Calculated properties

| Compound | Symmetry | System | Method | Remark | Smallest-magnitude principal value of the ¹⁷⁷Hf hyperfine tensor [MHz] | ¹⁷⁷Hf A-tensor eigenvalue of intermediate magnitude [MHz] | Hafnium-177 hyperfine interaction tensor eigenvalue farthest from zero [MHz] |
|---|---|---|---|---|---|---|---|
| monoclinic HfO2 | P2_1/c, No. 14 | Sc_Hf–Si_Hf, charge 0, spin 1/2, about C1 symmetry, nucleus: Hf with 7 O at 2.05 to 2.24 Å, 3.1 Å from the atom with the most spin | HSE06 | a lower, rearranged state exists; the isotropic part lacks core polarization | -8.36 | -8.48 | -9.71 |